crystal  space group  case  theory  DOS near EF (about ±0.2 eV) [states/eV per atom]
CoPd2  C2/m, No. 12  spin-unpolarized  AM05  2.537